Q: What does N12 give for Ga substituting for Sn in Zr6IrSn2 (space group P-62m) (1 in 6)?
A: The N(E) within ~0.4 eV of EF is 1.015 states/eV per atom.

Task: estimate the TASK result for Ni-site Cu (Cu_Ni) in rhombohedral Ta2NiAl3 (space group R-3m) (site fraction 1/4).
Answer: N(E) within ~0.4 eV of EF 0.415 states/eV per atom

Q: What does PBEsol give for trigonal Zr3Co2In3 (space group P31m)?
A: The N(E) within ~0.4 eV of EF is 0.611 states/eV per atom.

Q: What does r2SCAN give for Te-site Se (Se_Te) in rhombohedral NiTe (space group R3m) (site fraction 1/15)?
A: The N(E) within ~0.4 eV of EF is 0.522 states/eV per atom.

Q: What does HSE06 give for tetragonal TiCu3Zn4 (space group P4/mmm)?
A: The N(E) within ~0.4 eV of EF is 0.389 states/eV per atom.

Q: What does r2SCAN give for orthorhombic NbNi3 (space group Fmmm)?
A: The N(E) within ~0.4 eV of EF is 0.484 states/eV per atom.

Q: What does PBEsol give for Ti7Nb3Ga3Sb3 (space group P-62m) (remark: doubtful: the average over energy may be far from the value at the Fermi level itself, and can even change the other way)?
A: The N(E) within ~0.4 eV of EF is 0.853 states/eV per atom.

Task: estimate the r²SCAN+rVV10 result for the neutral Mn vacancy (V_Mn) in monoclinic Mn6N (space group C2/m) (28 atoms per supercell) (remark: doubtful).
Answer: N(E) within ~0.4 eV of EF 0.763 states/eV per atom, degree of spin polarisation around EF 5.38 %, net spin magnetisation per cell 10.99 μB and max. atomic spin moment ms 2.739 μB

Task: estimate the r2SCAN result for Pt-site Bi (Bi_Pt) (site 5 of 5) in triclinic ordered PtSe1.8Te0.2 (space group P1) (site fraction 1/10).
Answer: N(E) within ~0.4 eV of EF 0.205 states/eV per atom

Task: estimate the PBEsol result for Nb-site Zr (Zr_Nb) (3-fold site) in rhombohedral HfNb2WC3 (space group R3m) (site fraction 1/14).
Answer: N(E) within ~0.4 eV of EF 0.376 states/eV per atom

Q: What does PBEsol give for a neutral Se vacancy in AuGa2Se4 (space group P-42m) (28-atom cell)?
A: The N(E) within ~0.4 eV of EF is 0.336 states/eV per atom.

Q: What does TM give for hexagonal La2CuZnSi2 (space group P-6m2)?
A: The N(E) within ~0.4 eV of EF is 0.675 states/eV per atom.

Q: What does PBEsol give for a neutral Co-on-Mn antisite defect (Co_Mn) (next to 4 Co and 4 Ni) in tetragonal Mn4Co3Ni (space group P4/mmm) (32 atoms per supercell)?
A: The N(E) within ~0.4 eV of EF is 0.963 states/eV per atom, the degree of spin polarisation around EF is 34.32 %, the net spin magnetisation per cell is 64.83 μB and the max. atomic spin moment ms is 3.120 μB.

Q: What does SG4 give for the neutral Al vacancy (V_Al) (next to 12 Al) in cubic TaAl7 (space group Fm-3m) (64 atoms per supercell)?
A: The N(E) within ~0.4 eV of EF is 0.617 states/eV per atom.

Q: What does optB88-vdW give for a neutral Si-on-Mg antisite in MgLaAgSi2 (space group I-4m2) (25-atom cell)?
A: The N(E) within ~0.4 eV of EF is 0.427 states/eV per atom.

Task: estimate the AM05 result for C-site Br (Br_C) in Nb2AlC MAX phase (site fraction 1/8).
Answer: N(E) within ~0.4 eV of EF 0.402 states/eV per atom

Q: What does r2SCAN give for cubic Pd3Sn2S2 (space group I2_13)?
A: The N(E) within ~0.4 eV of EF is 0.325 states/eV per atom.

Task: estimate the vdW-DF3-opt2 result for Ge-site Ga (Ga_Ge) in hexagonal ZrRh3Ge2 (space group P6_3/mmc) (site fraction 1/12).
Answer: N(E) within ~0.4 eV of EF 0.367 states/eV per atom

Task: estimate the PBEsol result for Nb-site W (W_Nb) (16-fold site) in rhombohedral Be3Nb (space group R-3m) (site fraction 1/12) (remark: doubtful: the average over energy may be far from the value at the Fermi level itself, and can even change the other way).
Answer: N(E) within ~0.4 eV of EF 0.315 states/eV per atom

Task: estimate the PBEsol result for the (11-20) surface plane of hexagonal SrPdSb (space group P6_3/mmc) (9.0 Å thick film).
Answer: N(E) within ~0.4 eV of EF 0.769 states/eV per atom

Q: What does LDA give for Al-site Cd (Cd_Al) in cubic Ni3CuAl4 (space group Im-3m) (site fraction 1/16)?
A: The N(E) within ~0.4 eV of EF is 0.361 states/eV per atom.

Task: estimate the HSE06 result for the neutral Si vacancy (V_Si) in orthorhombic RuPd5GeSi2 (space group Amm2) (36 atoms per supercell).
Answer: N(E) within ~0.4 eV of EF 0.361 states/eV per atom

Task: estimate the PBEsol result for the neutral P vacancy (V_P) (next to 2 Mo, 1 P and 2 W) in monoclinic W2Mo2P5As3 (space group Cm) (36 atoms per supercell).
Answer: N(E) within ~0.4 eV of EF 0.360 states/eV per atom

Q: What does r2SCAN give for a neutral Nb-on-Te antisite (site 4 of 8) in NbW2MoTe8 (space group P3m1) (36-atom cell)?
A: The N(E) within ~0.4 eV of EF is 0.319 states/eV per atom.

Task: estimate the v2-sregTM result for monoclinic MoVSe2Te2 (space group Pm).
Answer: N(E) within ~0.4 eV of EF 0.534 states/eV per atom, degree of spin polarisation around EF -18.10 % and max. atomic spin moment ms 0.749 μB

Q: What does r²SCAN+D3(BJ)-ATM+SOC give for α-W?
A: The N(E) within ~0.4 eV of EF is 0.395 states/eV per atom.

Task: estimate the r²SCAN+SOC result for Zr-site Bi (Bi_Zr) (site 2 of 2) in hexagonal Zr4GaN2S (space group P-6m2) (site fraction 1/16).
Answer: N(E) within ~0.4 eV of EF 0.369 states/eV per atom

Task: estimate the r²SCAN+SOC result for a neutral La-on-Ga antisite defect (La_Ga) in orthorhombic La2Cu3Ga (space group Fmmm) (36 atoms per supercell).
Answer: N(E) within ~0.4 eV of EF 0.800 states/eV per atom

Task: estimate the r²SCAN+SOC result for cubic Hf2Pd (space group Fd-3m).
Answer: N(E) within ~0.4 eV of EF 0.870 states/eV per atom

Task: estimate the optB88-vdW result for Mg2LaZn3 (space group P6/mmm).
Answer: N(E) within ~0.4 eV of EF 0.468 states/eV per atom

Q: What does LDA give for ScSe (space group P-6m2)?
A: The N(E) within ~0.4 eV of EF is 1.024 states/eV per atom.

Task: estimate the vdW-DF result for cubic CrAg3Se4 (space group P-43m).
Answer: N(E) within ~0.4 eV of EF 0.541 states/eV per atom, degree of spin polarisation around EF 43.59 % and max. atomic spin moment ms 1.836 μB